{"formula": "N on O's site in amorphous InGaZnO4", "case": "at an O site originally bonded to Ga at 1.82 Å, Zn at 2.01 Å, In at 2.11 Å", "xc": "HISS", "remark": "a learned potential made the glass; not checked against measurements, and a related check on crystals missed; a single hole may be bound too weakly; one site in one model", "donor level (+/0) below E_c [eV]": 1.16, "acceptor level (0/-) below E_c [eV]": 1.50, "donor level (+/0) above E_v [eV]": 2.09, "acceptor level (0/-) above E_v [eV]": 1.76}
{"formula": "interstitial oxygen in amorphous Ga2O3", "case": "mean value over the sites", "xc": "r²SCAN", "remark": "a learned potential made the glass; not checked against measurements, and a related check on crystals missed; the RPA puts such levels lower in energy", "transition level (0/2-) below E_c [eV]": 1.42}
{"formula": "Cl dopant at the O site of amorphous In-Ga-O with cation ratio In:Ga = 3:1", "case": "in place of an O atom that was bonded to two Ga (1.89, 1.98 Å) and two In (2.15, 2.45 Å)", "xc": "HSE", "remark": "a learned potential made the glass; not checked against measurements; one site in one model; the ion has left its site, so it's more like an interstitial near a neutral vacancy; includes a lasting rearrangement of the glass", "transition level (+/-) below E_c [eV]": -1.61}
{"formula": "H interstitial in 1:1:4 (In:Ga:Zn) amorphous In-Ga-Zn oxide", "case": "realization no. 2 of the 156-atom cell", "xc": "r²SCAN", "remark": "a learned potential made the glass; not checked against measurements; the RPA puts such levels lower in energy; the trap may ionise in a larger cell", "(+1/-1) charge transition level below the conduction band minimum, between the most stable site of each charge state [eV]": -0.93}
{"formula": "oxygen interstitial (O_i) in amorphous In-Zn oxide with In:Zn = 2:1", "case": "at a site where it rests at charge 0 as a peroxide ion, with O bonded to Zn at 2.02 Å, In at 2.31 Å, and O bonded to In at 2.12 Å, Zn at 2.15 Å, Zn at 2.16 Å", "xc": "HISS", "remark": "a learned potential made the glass; not checked against measurements, and a related check on crystals missed; a single hole may be bound too weakly; one site in one model; a lower form of another sort isn't counted", "acceptor level (0/-) below E_c [eV]": 0.27, "double acceptor level (-/2-) below E_c [eV]": 1.69, "acceptor level (0/-) above E_v [eV]": 2.48, "double acceptor level (-/2-) above E_v [eV]": 1.05}
{"formula": "O interstitial in 2:3:1 (In:Ga:Zn) amorphous In-Ga-Zn oxide", "case": "peroxide site, bond lengths at q = 0: O(1)–Ga 1.89 Å, O(1)–In 2.37 Å, O(2)–Ga 1.94 Å, O(2)–In 2.20 Å", "xc": "HISS", "remark": "a learned potential made the glass; not checked against measurements, and a related check on crystals missed; one site in one model", "transition level (0/2-) below E_c [eV]": 1.19, "transition level (0/2-) above E_v [eV]": 2.25}
{"formula": "a-InGaZnO (In:Ga:Zn = 1:1:2) with one O atom replaced by Cl", "case": "fourfold O site in the pristine host, with Ga at 1.90 Å, Zn at 2.08 and 2.25 Å, and In at 2.09 Å", "xc": "HSE", "remark": "a learned potential made the glass; not checked against measurements; one site in one model; includes a lasting rearrangement of the glass", "transition level (+/-) below E_c [eV]": -0.51}
{"formula": "a-InGaZnO (In:Ga:Zn = 1:3:6) with one O atom replaced by F", "case": "at an O position whose bonds measured 1.82 and 1.83 Å to Ga and 1.98 Å to Zn before the defect was introduced", "xc": "HSE", "remark": "a learned potential made the glass; not checked against measurements; one site in one model; the ion has left its site, so it's more like an interstitial near a neutral vacancy", "transition level (+/-) below E_c [eV]": -0.17}
{"formula": "oxygen vacancy in amorphous indium–gallium–zinc oxide (In:Ga:Zn atomic ratio 4:2:3)", "case": "mean value over the sites", "xc": "HSE06 (relaxed in HSE06)", "remark": "a learned potential made the glass; not checked against measurements; the RPA puts such levels lower in energy; leaves out sites that trap nothing, so probably too deep for the whole film; some of its traps are shallow in r2SCAN, and may ionise in a larger cell", "transition level (2+/0) below E_c [eV]": -0.18, "energy separation E_C − E_T for the +2/0 transition, each charge state having made any downhill hop [eV]": -0.36}
{"formula": "a-InGaZnO (In:Ga:Zn = 1:2:1) with one O atom replaced by N", "case": "oxygen position formerly bound to gallium (1.84 Å), zinc (1.92 Å) and indium (2.10 Å)", "xc": "DD-PBE0", "remark": "a learned potential made the glass; not checked against measurements, and a related check on crystals missed; one site in one model; includes a lasting rearrangement of the glass", "transition level (+/-) below E_c [eV]": 1.55, "transition level (+/-) above E_v [eV]": 2.33}
{"formula": "N on O's site in amorphous In-Ga-Zn oxide (In:Ga:Zn = 4:1:1)", "case": "at an O site originally bonded to Ga at 1.98 Å, In at 2.11 Å, In at 2.23 Å, In at 2.43 Å", "xc": "HISS", "remark": "a learned potential made the glass; not checked against measurements, and a related check on crystals missed; a single hole may be bound too weakly; one site in one model", "donor level (+/0) below E_c [eV]": 1.05, "acceptor level (0/-) below E_c [eV]": 0.86, "donor level (+/0) above E_v [eV]": 2.21, "acceptor level (0/-) above E_v [eV]": 2.39}
{"formula": "N on O's site in amorphous In-Ga-Zn oxide (In:Ga:Zn = 1:3:2)", "case": "at an O site originally bonded to Ga at 1.85 Å, In at 2.09 Å, In at 2.09 Å", "xc": "HSE", "remark": "a learned potential made the glass; not checked against measurements, and a related check on crystals missed; the RPA puts such levels lower in energy; one site in one model", "transition level (+/-) below E_c [eV]": 0.68}
{"formula": "N on O's site in amorphous In-Zn oxide (In:Zn = 1:5)", "case": "mean over sites", "xc": "r²SCAN", "remark": "a learned potential made the glass; not checked against measurements, and a related check on crystals missed; the RPA puts such levels lower in energy", "transition level (+/-) below E_c [eV]": 0.41}
{"formula": "N dopant at the O site of amorphous In-Ga-O with cation ratio In:Ga = 1:5", "case": "in place of an O atom that had three Ga nearest neighbors at 1.84, 1.84 and 1.92 Å", "xc": "HISS", "remark": "a learned potential made the glass; not checked against measurements, and a related check on crystals missed; one site in one model; includes a lasting rearrangement of the glass", "transition level (+/-) below E_c [eV]": 1.58, "transition level (+/-) above E_v [eV]": 2.68}
{"formula": "an interstitial O2 molecule in amorphous In-Ga oxide (In:Ga = 2:1)", "case": "mean over sites beside voids", "xc": "HSE", "remark": "a learned potential made the glass; not checked against measurements, and a related check on crystals missed", "transition level (0/2-) below E_c [eV]": 0.61, "acceptor level (0/-) below E_c [eV]": 0.81, "double acceptor level (-/2-) below E_c [eV]": 0.40}
{"formula": "H interstitial in 2:1:2 (In:Ga:Zn) amorphous In-Ga-Zn oxide", "case": "realization no. 5 of the 161-atom cell", "xc": "r²SCAN", "remark": "a learned potential made the glass; not checked against measurements; the RPA puts such levels lower in energy; the trap may ionise in a larger cell", "(+1/-1) charge transition level below the conduction band minimum, between the most stable site of each charge state [eV]": -1.13}